{"compound": "clean (110) facet of W", "system": "reaction AlCl3 → AlCl2* + Cl* at a full inhibitor layer of butanethiol (bound by BuSH → C4H9S* + ½ H2; 6.1 per nm²), A = 1.48 nm² per cell", "method": "rev-vdW-DF2//r²SCAN+rVV10", "remark": "not checked against measurements; the inhibitors move aside, over an unknown barrier; the top may be a constrained point on the way into the layer", "apparent activation energy relative to the separated reactants [eV]": 2.65}
{"compound": "OH-terminated amorphous InGaZnO4 (6.9 OH nm⁻²)", "system": "reaction Ru(dmbd)(CO)3 → RuC9H10O3* (in which its C bonds to the surface's O; Ru(dmbd)(CO)3 = tricarbonyl(2,3-dimethylbutadiene)ruthenium), supercell area 1.16 nm², p_gas = 10 Pa", "method": "transition-state theory on r²SCAN+rVV10", "remark": "this method missed its lab check on sticking probabilities; one patch of a glass that a learned potential made; the slab has a lower form; with estimated vibrations", "Arrhenius parameter E_a for the rate constant from the adsorbed state at 250 °C [eV]": 0.92, "log10 of the forward prefactor in s⁻¹ at 250 °C, with the adsorbed state as the initial state": 11.7, "lg(k/s⁻¹) for the reaction starting from the adsorbed state, 250 °C": 2.8, "base-10 logarithm of the reverse rate coefficient in s⁻¹ at 250 °C": 6.4, "log10(r_fwd / s⁻¹) per site at 250 °C, reverse reaction neglected": -3.2}
{"compound": "clean (111) facet of Cu", "system": "tetrakis(dimethylamido)hafnium adsorbed on a full inhibitor layer of octylphosphonic acid (bound by OctPO3H2 → PC8H18O3* + ½ H2; 5.4 per nm²), A = 1.48 nm² per cell", "method": "r²SCAN+rVV10", "shortest distance from the molecule's Hf to an inhibitor's H [angstrom]": 3.30, "z-position of the precursor Hf relative to the top heavy atom of the undisturbed layer [angstrom]": 3.9, "net Bader charge of the adsorbed molecule [e]": 0.01}
{"compound": "bare Ru(0001)", "system": "reaction MoO2Cl2 → MoOCl2* + O* at a full inhibitor layer of butanal (bound by butanal → C4H7O* + ½ H2; 3.8 per nm²), 1.57 nm² cell", "method": "r²SCAN+rVV10", "remark": "not checked against measurements; a higher saddle may lie on the way; an unconfirmed saddle; the inhibitors move aside, over an unknown barrier", "apparent activation energy relative to the separated reactants [eV]": -1.15, "activation energy E_a referenced to the adsorbed state [eV]": 0.37, "ΔE_TS, inhibited minus uninhibited surface, each at its best site [eV]": 1.92}
{"compound": "OH-terminated α-cristobalite SiO2(101) (single silanols, 4.9 OH/nm²)", "system": "(cyclopentadienyl)tris(dimethylamido)hafnium adsorbed, supercell area 1.63 nm², p_gas = 10 Pa", "method": "transition-state theory on HSE06-D3(BJ)//r²SCAN+rVV10", "remark": "not checked against measurements", "log10 θ_eq of the intact molecule at 250 °C, neglecting reactions": -5.2}
{"compound": "F/NH-terminated amorphous Si3N4 (4.3 F nm⁻², 4.3 NH nm⁻²)", "system": "reaction Ru(dmbd)(CO)3 → RuC9H10O3* (in which the surface's Si-N bond parts; Ru(dmbd)(CO)3 = tricarbonyl(2,3-dimethylbutadiene)ruthenium), supercell area 1.16 nm², p_gas = 10 Pa", "method": "transition-state theory on ωB97M-V//r²SCAN+rVV10", "remark": "r2SCAN+rVV10 missed its lab check on sticking probabilities; its edge-sharing tetrahedra may be unusually reactive; one patch of a glass that a learned potential made; the product can fall back, so it assumes a further step that takes 1 s; the slab has a lower form; with estimated vibrations", "log10 of the net rate per site in s⁻¹ at 150 °C, ignoring competing reactions": -20.5, "log10 of the net rate per site in s⁻¹ at 250 °C, ignoring competing reactions": -17.1, "log10 of the net rate per site in s⁻¹ at 350 °C, ignoring competing reactions": -14.8, "log10 of the net rate per site in s⁻¹ at 450 °C, ignoring competing reactions": -13.7}
{"compound": "bare a-Al2O3", "system": "bis(ethylcyclopentadienyl)ruthenium adsorbed on a full inhibitor layer of aniline (bound by aniline → C6H6N* + H*; 2.7 per nm²), supercell area 1.11 nm², p_gas = 10 Pa", "method": "transition-state theory on r²SCAN+rVV10", "remark": "not checked against measurements; one patch of a glass that a learned potential made; with estimated vibrations", "log10 θ_eq of the intact molecule at 250 °C, neglecting reactions": -2.6}
{"compound": "hydroxylated monoclinic HfO2(-111) surface with 2.3 terminal and 2.3 bridging OH groups per nm²", "system": "reaction O-H* + HfCp(NMe2)3 → O-Hf(C5H5)(NMe2)2* + HNMe2 (HfCp(NMe2)3 = (cyclopentadienyl)tris(dimethylamido)hafnium), supercell area 1.31 nm², p_gas = 10 Pa", "method": "transition-state theory on optB88-vdW//r²SCAN+rVV10", "remark": "r2SCAN+rVV10 missed its lab check on sticking probabilities; a lower path may exist", "log10 of the net rate per site in s⁻¹ at 150 °C, ignoring competing reactions": 4.1, "log10 of the net rate per site in s⁻¹ at 250 °C, ignoring competing reactions": 4.1, "log10 of the net rate per site in s⁻¹ at 350 °C, ignoring competing reactions": 4.0, "log10 of the net rate per site in s⁻¹ at 450 °C, ignoring competing reactions": 3.8}
{"compound": "pristine (100) surface of TiN", "system": "reaction C12H28NSi* → CH3* + C11H25NSi* at a full inhibitor layer of (dimethylamino)dimethyl(octyl)silane (bound by SiMe2(nOct)(NMe2) → SiC12H28N* + ½ H2; 1.1 per nm²), A = 1.78 nm² per cell", "method": "transition-state theory on r²SCAN+rVV10", "remark": "this method missed its lab check on layers' densities and losses; a higher saddle may lie on the way; the products may lie far above their lowest places; the saddle may be that of another motion; with estimated vibrations", "base-10 logarithm of the reverse rate coefficient in s⁻¹ at 250 °C": 12.5}
{"compound": "H-passivated Si(100)-2×1 with each dimer atom bonded to one H", "system": "reaction Ru(acac)2(CO)2 → RuC12H14O6* (in which the surface's Si-Si bond parts; Ru(acac)2(CO)2 = bis(acetylacetonato)dicarbonylruthenium), A = 2.36 nm² per cell", "method": "r²SCAN+rVV10", "remark": "not checked against measurements", "reaction energy to the adsorbed products, relative to the separated reactants [eV]": -0.15}
{"compound": "0.50 ML O/Mo(110) in the (2×1) phase (3-fold hollow sites)", "system": "reaction [C4H9S]* + Ru(EtCp)2 → EtCp* + [C4H9S]Ru(EtCp) (Ru(EtCp)2 = bis(ethylcyclopentadienyl)ruthenium) at a full inhibitor layer of butanethiol (bound by BuSH → C4H9S* + ½ H2; 5.0 per nm²), A = 1.82 nm² per cell", "method": "rev-vdW-DF2//r²SCAN+rVV10", "remark": "not checked against measurements; a product has no bond to the surface, and might desorb", "reaction energy from the separated reactants to the separated products [eV]": 3.44}
{"compound": "amorphous MoO3 with 4.1 OH/nm² (model of the native oxide on Mo)", "system": "reaction O-H* + MoCl5 → O-MoCl4* + HCl at a full inhibitor layer of acetic acid (bound by AcOH + OH* → C2H3O2* + H2O; 4.1 per nm²), less one molecule per cell,, A = 1.46 nm² per cell", "method": "r²SCAN+rVV10", "remark": "not checked against measurements; a structure isn't fully relaxed; one patch of a glass that a learned potential made; the reference layer relaxed to a lower form", "reaction energy from the separated reactants to the separated products [eV]": 0.10}
{"compound": "wz-CoO(0001) with 5.7 bridging OH nm⁻², as a model of the native oxide on cobalt", "system": "reaction [C5H7O2]* + MoO2Cl2 → Cl* + [C5H7O2]MoO2Cl* at a full inhibitor layer of acetylacetone (enol) (bound by Hacac + OH* → C5H7O2* + H2O; 2.8 per nm²), less one molecule per cell,, A = 1.40 nm² per cell", "method": "rev-vdW-DF2//r²SCAN+rVV10", "remark": "not checked against measurements; this method nearly closes the oxide's gap", "apparent activation energy relative to the separated reactants [eV]": -1.34, "reaction energy to the adsorbed products, relative to the separated reactants [eV]": -1.83}